Calculations on an ordered alloy with Sn substituting for 1 of 16 C atoms in C in #227 (C15Sn (F-43m), uncharged cell) with DFT-r2SCAN yield a mean lattice parameter ⟨a⟩ (host-cell basis) of 3.815 angstrom and a volume change per Sn atom relative to the pure host of 20.9 Å^3. With RPBE, we obtain for an ordered alloy with B substituting for 1 of 32 Si atoms in Si in #227 (Si31B (I-43m), uncharged cell) a mean lattice parameter ⟨a⟩ (host-cell basis) of 5.444 angstrom. Calculations on an ordered alloy with Ti substituting for 1 of 16 Ge atoms in Ge in #227 (Ge15Ti (F-43m), uncharged cell) with RPBE yield a mean lattice parameter ⟨a⟩ (host-cell basis) of 5.848 angstrom. With DFT-r2SCAN, we obtain for an ordered alloy with Ge substituting for 1 of 8 Al atoms in AlN (aluminum nitride) in #186 (wurtzite-type, modeled with an uncharged Al7GeN8 cell in space group P3m1) a mean lattice parameter ⟨a⟩ (host-cell basis) of 3.131 angstrom, an average lattice parameter c referred to the host unit cell of 5.071 angstrom and a volume change per Ge atom relative to the pure host of 6.0 Å^3. With RPBE, we obtain for an ordered alloy with Al substituting for 1 of 4 Ga atoms in GaN (gallium nitride) in #186 (wurtzite, charge-neutral Ga3AlN4 supercell, space group P3m1, Al occupying entire (0001) planes) a mean lattice parameter ⟨a⟩ (host-cell basis) of 3.219 angstrom and an average lattice parameter c referred to the host unit cell of 5.232 angstrom. Calculations on an ordered alloy with B on 1 of 8 Ga sites in GaAs in F-43m (neutral Ga7BAs8 cell of symmetry F-43m) with DFT-PBEsol yield a mean lattice parameter ⟨a⟩ (host-cell basis) of 5.555 angstrom. Calculations on an ordered alloy with C substituting for 1 of 8 P atoms in InP (indium phosphide) in #216 (In8P7C (F-43m), uncharged cell) with DFT-r2SCAN yield a mean lattice parameter ⟨a⟩ (host-cell basis) of 5.800 angstrom and a volume change per C atom relative to the pure host of -21.9 Å^3.